A Ga atom (bonded to 4 O; 3.45 Å from the defect) at an O vacancy (charge +2; the missing O was bonded to 2 In and 2 Zn; nearest metals Zn at 2.2 Å, In at 2.4 Å, In at 2.5 Å, Zn at 2.7 Å and Ga at 3.4 Å) in amorphous mixed oxide of indium, gallium and zinc in the atomic proportions 3:1:1 was studied in LAK on r²SCAN geometries (remark: such values missed their lab check; a learned potential made the glass; the sign means little, as η is near 1), where its C_Q(⁷¹Ga) equals 22.6 MHz.

Within HSE06 on r²SCAN geometries, a Ga atom (bonded to 4 O; 3.18 Å from the defect) at an O vacancy holding one H (charge -1; as H on metal; the missing O was bonded to 2 In, 1 Ga and 1 Zn; nearest metals Zn at 1.9 Å, Ga at 2.0 Å, In at 2.6 Å, In at 2.8 Å and Ga at 3.2 Å) in amorphous InGaZnO4 with a low mass density of 5.53 g cm⁻³ (remark: such values missed their lab check; a learned potential made the glass; metals trap two of the electrons, and in HSE06 such forms are almost never as stable as charge +1) is found to have a C_Q(⁷¹Ga) of -27.7 MHz.

A Ga atom (with a share of the trapped electrons; neighbours O at 1.84, 1.90 and 2.01 Å; nearest metal Zn at 2.54 Å; 1.53 Å from the defect) at an O vacancy (charge 0; the missing O was bonded to 1 In, 1 Ga and 1 Zn; nearest metals Ga at 1.5 Å, Zn at 1.6 Å, In at 2.1 Å, In at 3.2 Å and In at 3.4 Å) in amorphous In-Ga-Zn oxide (In:Ga:Zn = 4:2:3) was studied in HSE06 on r²SCAN geometries (remark: such values missed their lab check; a learned potential made the glass), where its C_Q(⁷¹Ga) equals -26.3 MHz and its ηQ equals 0.77.

A Ga atom (bonded to 4 O at 1.83 to 1.89 Å) (the 2nd highest in coupling of 3 such) in amorphous In-Ga oxide (In:Ga = 1:5) (defect-free, quenched sample 1) was studied in r²SCAN with semicore states (remark: such values missed their lab check; a learned potential made the glass), where its C_Q(⁷¹Ga) equals 10.1 MHz.

A Ga atom (bonded to 4 O at 1.82 to 1.92 Å) in amorphous mixed oxide of indium, gallium and zinc in the atomic proportions 2:1:2 (defect-free, quenched sample 1) was studied in r²SCAN with semicore states (remark: such values missed their lab check; a learned potential made the glass), where its C_Q(⁷¹Ga) equals 18.5 MHz.

Within LAK on r²SCAN geometries, a Ga atom (neighbours O at 1.86, 1.90, 1.94 and 2.10 Å; H at 1.67 Å; nearest metal Ga at 2.99 Å; 1.67 Å from the defect) at an O vacancy holding two H (charge +2; as one H on metal and a hydroxyl; the missing O was bonded to 1 In and 2 Ga; nearest metals Ga at 1.6 Å, Ga at 2.0 Å, In at 2.6 Å, Ga at 3.2 Å and Ga at 3.3 Å) in amorphous mixed oxide of indium, gallium and zinc in the atomic proportions 1:4:1 (remark: such values missed their lab check; a learned potential made the glass) is found to have a C_Q(⁷¹Ga) of -15.9 MHz and a ηQ of 0.38.

A Ga atom (bonded to 5 O; 3.48 Å from the defect) at interstitial H (charge -1; as a hydroxyl; nearest metals Ga at 2.4 Å, Zn at 2.6 Å, Zn at 2.6 Å, In at 2.8 Å and Ga at 2.9 Å) in amorphous mixed oxide of indium, gallium and zinc in the atomic proportions 2:2:1 was studied in LAK on r²SCAN geometries (remark: such values missed their lab check; a learned potential made the glass; it may ionize in a larger cell; metals trap two of the electrons, and in HSE06 such forms are almost never as stable as charge +1), where its C_Q(⁷¹Ga) equals -25.8 MHz.

A Ga atom (neighbours O at 1.80, 1.85, 1.85 and 1.93 Å; nearest metal In at 2.92 Å; 2.48 Å from the defect) at an O vacancy (charge +2; the missing O was bonded to 1 In and 2 Ga; nearest metals Ga at 2.1 Å, In at 2.4 Å, Ga at 2.5 Å, Ga at 3.2 Å and Ga at 3.4 Å) in amorphous mixed oxide of indium, gallium and zinc in the atomic proportions 1:2:1 was studied in LAK on r²SCAN geometries (remark: such values missed their lab check; a learned potential made the glass), where its C_Q(⁷¹Ga) equals 22.9 MHz and its ηQ equals 0.59.

Within r2SCAN, a Ga atom (bonded to 4 O; 3.42 Å from the defect) at interstitial H (charge +1; as a hydroxyl; nearest metals Ga at 2.2 Å, Ga at 2.3 Å, Ga at 2.6 Å, Ga at 2.8 Å and Ga at 3.4 Å) in amorphous gallium zinc oxide with an atomic Ga:Zn ratio of 2:1 (remark: such values missed their lab check; a learned potential made the glass) is found to have a C_Q(⁷¹Ga) of 15.4 MHz and a ηQ of 0.88.

A Ga atom (bonded to 4 O; to 5 O without the defect; 2.12 Å from the defect) at an O vacancy (charge 0; the missing O was bonded to 4 Ga; nearest metals Ga at 1.4 Å, Ga at 2.0 Å, Ga at 2.1 Å, Ga at 2.2 Å and Ga at 3.4 Å) in amorphous Ga2O3 (a-Ga2O3) was studied in LAK on r²SCAN geometries (remark: such values missed their lab check; a learned potential made the glass), where its C_Q(⁷¹Ga) equals -17.6 MHz.

Within r²SCAN with semicore states, a Ga atom (bonded to 5 O at 1.89 to 2.02 Å) in amorphous In-Ga-Zn oxide (In:Ga:Zn = 1:1:2) (defect-free, quenched sample 4) (remark: such values missed their lab check; a learned potential made the glass) is found to have a C_Q(⁷¹Ga) of -25.2 MHz.

A Ga atom (bonded to 4 O; 3.87 Å from the defect) at an O vacancy holding one H (charge +1; as H on metal; the missing O was bonded to 3 Ga; nearest metals Ga at 1.7 Å, Ga at 1.8 Å, Ga at 2.2 Å, Ga at 3.5 Å and Ga at 3.5 Å) in amorphous gallium zinc oxide with an atomic Ga:Zn ratio of 5:1 was studied in HSE06 on r²SCAN geometries (remark: such values missed their lab check; a learned potential made the glass), where its C_Q(⁷¹Ga) equals 24.2 MHz.

A Ga atom (bonded to 4 O; 2.22 Å from the defect) at interstitial H (charge -1; as H on metal; nearest metals In at 1.9 Å, In at 2.1 Å, Ga at 2.2 Å, Zn at 3.0 Å and Zn at 3.1 Å) in amorphous In-Ga-Zn oxide (In:Ga:Zn = 5:1:3) was studied in r2SCAN (remark: such values missed their lab check; a learned potential made the glass; usually not the lowest form at this charge), where its C_Q(⁷¹Ga) equals -13.3 MHz and its ηQ equals 0.53.

Within LAK on r²SCAN geometries, a Ga atom (bonded to 4 O; 2.75 Å from the defect) at interstitial H (charge -1; as a hydroxyl; nearest metals Ga at 2.4 Å, Ga at 2.5 Å, Ga at 2.5 Å, Ga at 2.7 Å and In at 3.3 Å) in amorphous In-Ga-Zn oxide (In:Ga:Zn = 1:3:2) (remark: such values missed their lab check; a learned potential made the glass; it may ionize in a larger cell; metals trap two of the electrons, and in HSE06 such forms are almost never as stable as charge +1) is found to have a C_Q(⁷¹Ga) of 16.7 MHz.

A Ga atom (bonded to 6 O; 2.52 Å from the defect) at interstitial H (charge +1; as a hydroxyl; nearest metals Ga at 2.3 Å, In at 2.4 Å, Ga at 2.5 Å, Ga at 2.8 Å and In at 3.0 Å) in amorphous mixed oxide of indium, gallium and zinc in the atomic proportions 2:1:1 was studied in r2SCAN (remark: such values missed their lab check; a learned potential made the glass), where its C_Q(⁷¹Ga) equals 12.3 MHz and its ηQ equals 0.40.

Within r2SCAN, a Ga atom (bonded to 5 O at 1.84 to 2.18 Å) in amorphous indium gallium oxide with an atomic In:Ga ratio of 1:1 (defect-free, quenched sample 1) (remark: such values missed their lab check; a learned potential made the glass) is found to have a C_Q(⁷¹Ga) of -15.3 MHz and a ηQ of 0.50.

Within r2SCAN, a Ga atom (bonded to 4 O; 3.47 Å from the defect) at an O vacancy (charge 0; the missing O was bonded to 2 Ga and 1 Zn; nearest metals Ga at 1.4 Å, Ga at 1.6 Å, Zn at 1.7 Å, Ga at 3.1 Å and Ga at 3.5 Å) in amorphous In-Ga-Zn oxide (In:Ga:Zn = 1:1:4) (remark: such values missed their lab check; a learned potential made the glass) is found to have a C_Q(⁷¹Ga) of 33.0 MHz and a ηQ of 0.15.

A Ga atom (with a share of the trapped electrons; neighbours O at 1.82, 1.89 and 2.00 Å; nearest metal Zn at 2.39 Å; 3.39 Å from the defect) at interstitial H (charge -1; as a hydroxyl; nearest metals Ga at 2.4 Å, Zn at 2.5 Å, Zn at 2.5 Å, Zn at 2.6 Å and Zn at 3.0 Å) in amorphous gallium zinc oxide with an atomic Ga:Zn ratio of 1:5 was studied in HSE06 on r²SCAN geometries (remark: such values missed their lab check; a learned potential made the glass; it may ionize in a larger cell; metals trap two of the electrons, and in HSE06 such forms are almost never as stable as charge +1; includes a lasting rearrangement of the glass; the sign means little, as η is near 1), where its C_Q(⁷¹Ga) equals 27.6 MHz and its ηQ equals 0.92.

A Ga atom (bonded to 4 O; 3.84 Å from the defect) at interstitial H (charge -1; as H on metal; nearest metals Zn at 1.7 Å, Zn at 1.7 Å, Zn at 1.8 Å, In at 2.9 Å and Zn at 3.3 Å) in amorphous In-Ga-Zn oxide (In:Ga:Zn = 5:1:6) was studied in HSE06 on r²SCAN geometries (remark: such values missed their lab check; a learned potential made the glass; usually not the lowest form at this charge; includes a lasting rearrangement of the glass), where its C_Q(⁷¹Ga) equals 8.9 MHz.

Within r2SCAN, a Ga atom (bonded to 5 O; 2.85 Å from the defect) at interstitial H (charge -1; as a hydroxyl; nearest metals Zn at 2.5 Å, Ga at 2.9 Å, In at 2.9 Å, Ga at 2.9 Å and In at 3.0 Å) in amorphous mixed oxide of indium, gallium and zinc in the atomic proportions 3:1:2 (remark: such values missed their lab check; a learned potential made the glass; it may ionize in a larger cell; metals trap two of the electrons, and in HSE06 such forms are almost never as stable as charge +1) is found to have a C_Q(⁷¹Ga) of -26.6 MHz and a ηQ of 0.27.

A Ga atom (bonded to 5 O; 2.27 Å from the defect) at interstitial H (charge -1; as H on metal; nearest metals In at 1.7 Å, Ga at 2.3 Å, In at 3.0 Å, Ga at 3.2 Å and Ga at 3.2 Å) in amorphous indium gallium oxide with an atomic In:Ga ratio of 3:1 was studied in LAK on r²SCAN geometries (remark: such values missed their lab check; a learned potential made the glass; the structure isn't a minimum in HSE06; usually not the lowest form at this charge; includes a lasting rearrangement of the glass), where its C_Q(⁷¹Ga) equals -11.0 MHz.

A Ga atom (bonded to 4 O; 3.49 Å from the defect) at interstitial H (charge -1; as H on metal; nearest metals Zn at 1.6 Å, Ga at 2.6 Å, Zn at 2.6 Å, Zn at 3.0 Å and Ga at 3.1 Å) in amorphous gallium zinc oxide with an atomic Ga:Zn ratio of 1:1 was studied in HSE06 on r²SCAN geometries (remark: such values missed their lab check; a learned potential made the glass; usually not the lowest form at this charge), where its C_Q(⁷¹Ga) equals -16.9 MHz.